Crystal, Functional, Remark, Result
orthorhombic BaZnOS(010) grown on tetragonal HgI₂(001), r²SCAN+rVV10 with HSE06 band edges, -, E_v(film) - E_v(substrate) 0.14 eV; E_c(film) - E_c(substrate) 1.75 eV
rhombohedral MoS₂(0001) grown on cubic SiGe(110), r²SCAN+rVV10 with HSE06 band edges, -, E_v(film) - E_v(substrate) -0.40 eV; E_c(film) - E_c(substrate) 0.00 eV
W3Zr on amorphous HfSiO4, r2SCAN, a learned potential made the glass; this method failed a lab check: effective work function on HfO₂, "Φ_m,eff 3.990 eV"
tetragonal ZnSnAs₂(110) grown on tetragonal CuInSe₂(110), r²SCAN+rVV10, -, work of separation 1.33 J m-2; closest atomic contact across the interface 2.34 angstrom; interfacial dipole shift -0.08 eV
Fm-3m Pd(110) on Ibam V6Si5(011), r²SCAN+rVV10, -, work of separation 4.61 J m-2; minimum distance across the interface d_min 2.25 angstrom; CPD 1.02 eV
Cu(111) deposited on MoC(101̄0), r²SCAN+rVV10, -, work of separation 3.70 J m-2; work of adhesion (limited to the metal's work of cohesion) 3.70 J m-2; Young contact angle θ_Y 6 degrees; film–substrate separation 1.66 angstrom
amorphous Zr0.8Dy0.2O1.9 on InGaAs2, dielectric-dependent PBE0, a learned potential made the glass; this method failed its lab check; 4f levels left out, computed gate dielectric bandgap 5.566 eV
ZrSi contact to β-Ga₂O₃(001), r2SCAN, -, interfacial energy γ -1.54 J m-2